Simulation summary

According to optB88-vdW//rev-vdW-DF2, the reaction HCOOH* → HCOO* + H* on Ru(101̄5) precovered with 1.2 DMPD per nm² (1.69 nm² cell, dmpd: 2,4-dimethylpentadienyl) (remark: the same calculation in rev-vdW-DF2 missed its lab check on clean surfaces' barriers) has an activation energy (E_a) relative to the adsorbed reactant state of 0.40 eV and a reverse activation barrier from the separately adsorbed products of 1.72 eV. According to r2SCAN+rVV10, polar orthorhombic (Pca21) HfO₂ with Se on 1.56% of the anion sites (Hf₃₂O₆₃Se periodic cell, no epitaxial constraint, relaxed lattice) has an ECN(Hf) of 6.7, an average first-shell bond length of Hf of 2.137 Å, an ECN(O) of 3.4, an average first-shell bond length of O of 2.135 Å, an ECN(Se) of 3.4 and an average first-shell bond length of Se of 2.505 Å.